DFT results

- zinc blende GaAs, (Liᵢ–Ga_{As}) defect complex, charge state -1: r2SCAN ⟨q_Bader⟩ over 3 As atoms at 5.0 Å from the defect centre -0.67 e